Simulation summary

| crystal | theory | remark | static dielectric constant |
|---|---|---|---|
| amorphous Hf$_{0.56}$Si$_{0.35}$Al$_{0.09}$O$_{0.78}$N$_{0.78}$ | r²SCAN | a learned potential made the glass | 16.1 |
| amorphous Zn68Ga20In12 oxide | r²SCAN | a learned potential made the glass | 12.7 |